{"compound": "RuNi4", "space_group": "I4/m, tetragonal", "system": "neutral vacancy on the Ni sublattice (V_Ni), 30-atom cell", "method": "HSE", "DOS near E_F (about ±0.4 eV) [states/eV per atom]": 0.733}
{"compound": "Mo3Ge2Si4", "space_group": "I4/mmm, tetragonal", "system": "Bi dopant on a Ge site (Bi_Ge), 10% Bi", "method": "HSE", "DOS near E_F (about ±0.4 eV) [states/eV per atom]": 0.112}
{"compound": "Mn3Al10", "space_group": "P63/mmc, hexagonal", "system": "Co dopant on an Al site (Co_Al) (12-fold site), 1 in 20", "method": "GGA-PBEsol", "DOS near E_F (about ±0.4 eV) [states/eV per atom]": 0.612, "spin polarization ratio near the Fermi energy [%]": 7.74, "total spin moment m_s of the cell [μB]": 2.101, "highest spin magnetic moment among all atomic sites [μB]": 0.425}
{"compound": "Rb2ZnP2Se6", "space_group": "P-1", "system": "Sb substituting for Se (site 5 of 6), 1 in 24", "method": "r²SCAN", "energy of substitution [eV]": 1.81}
{"compound": "C15 TiCr2", "system": "Sn dopant on a Ti site (Sn_Ti), 1 in 8", "method": "GGA-PBEsol", "DOS near E_F (about ±0.4 eV) [states/eV per atom]": 0.722}
{"compound": "TaSn4Se10", "space_group": "P-3m1, trigonal", "system": "neutral vacancy on the Se sublattice (V_Se) (site 5 of 5), 45-atom cell", "method": "r2SCAN+D3(BJ)", "mean outward relaxation of the nearest neighbours around the defect [Å]": 0.046}
{"compound": "Ni6Zn2N(111) slab", "space_group": "Fm-3m, cubic", "system": "12.5 Å film", "method": "PET-OMat-S (machine-learned potential)", "specific surface energy [J/m²]": 1.67}
{"compound": "CdTiTeO6", "space_group": "P312, trigonal", "system": "neutral O self-interstitial (O_i), 27-atom cell, from the pure elements", "method": "LDA", "remark": "doubtful: it includes the strain energy of another functional's geometry", "defect formation energy [eV]": 1.14}
{"compound": "SrGa2Si2(11-20) slab", "space_group": "P-3m1, trigonal", "system": "8.4 Å film", "method": "MS-PBEl", "E_vac − E_VBM [eV]": 3.17}
{"compound": "CdZn3Se3Te(11-20) slab", "space_group": "P3m1, trigonal", "system": "10.3 Å film", "method": "HSE", "E_vac − E_VBM [eV]": 5.77}
{"compound": "Y2NiIn(110) slab", "space_group": "P4/mmm, tetragonal", "system": "7.2 Å film", "method": "HSE", "DOS near E_F (about ±0.2 eV) [states/eV per atom]": 0.677}
{"compound": "Be2Zn3Se5(11-20) slab", "space_group": "R3m, rhombohedral", "system": "7.7 Å film", "method": "vdW-DF2", "remark": "doubtful: it includes the strain energy of another functional's geometry", "specific surface energy [J/m²]": 0.29}
{"compound": "AcCN2F(010) slab", "space_group": "P21/m, monoclinic", "system": "8.2 Å film", "method": "mBEEF", "E_vac − E_VBM [eV]": 5.10}
{"compound": "Mg2Zn3S5(100) slab", "space_group": "I-4m2, tetragonal", "system": "5.8 Å film", "method": "r2SCAN+D3(BJ)", "E_vac − E_VBM [eV]": 6.00}
{"compound": "Sc5Ag4Al", "space_group": "P4/mmm", "system": "neutral Al vacancy, 40-atom cell", "method": "GGA-PBEsol", "DOS near E_F (about ±0.4 eV) [states/eV per atom]": 0.972}
{"compound": "MgLa2NbO6", "space_group": "R-3", "method": "GGA-PBEsol", "atomic volume [Å³/atom]": 12.5}
{"compound": "TaNi4Al5(101) slab", "space_group": "P4/mmm, tetragonal", "system": "11.2 Å film", "method": "SevenNet-l3i5 (machine-learned potential)", "specific surface energy [J/m²]": 2.04}
{"compound": "ScHfSb", "space_group": "P4/nmm, tetragonal", "system": "neutral Ar interstitial defect (Ar_i), 24-atom cell", "method": "GGA-PBEsol", "DOS near E_F (about ±0.4 eV) [states/eV per atom]": 0.696}
{"compound": "MoWOsTe4", "space_group": "P-1", "method": "mBEEF", "direction-averaged hole mass m_h (harmonic mean) [m0]": 0.518}
{"compound": "Hg3Zn5Te8", "space_group": "Cm, monoclinic", "system": "neutral vacancy on the Hg sublattice (V_Hg) (site 2 of 2), 32-atom cell, from the pure elements", "method": "HSE", "remark": "doubtful: it includes the strain energy of another functional's geometry", "defect formation energy [eV]": 2.27}
{"compound": "PtCuAl4", "space_group": "C2/m", "method": "r²SCAN", "cell parameter a [Å]": 13.66, "b-axis length [Å]": 4.102, "lattice parameter c [Å]": 7.171, "theoretical density [g cm⁻³]": 6.151, "mean nearest-neighbour distance [Å]": 2.509, "interaxial angle β in the conventional cell [°]": 99.86}
{"compound": "PH4Br", "space_group": "P4/nmm", "system": "neutral H interstitial, 48-atom cell", "method": "GW (G0W0 from r2SCAN)", "calculated largest gap near E_F [eV]": 3.414, "calculated HOMO-LUMO energy gap ΔE_HL [eV]": 3.414}
{"compound": "W2Mo", "space_group": "Cmcm", "system": "(001) surface, 11.1 Å film", "method": "PET-OMat-S (machine-learned potential)", "specific surface energy [J/m²]": 3.07}
{"compound": "MgZrRh", "space_group": "Pnma", "method": "r²SCAN", "cell parameter a [Å]": 5.609, "b-axis length [Å]": 4.732, "lattice parameter c [Å]": 8.211, "theoretical density [g cm⁻³]": 6.657, "mean nearest-neighbour distance [Å]": 2.667, "shortest interatomic distance d_min [Å]": 2.666}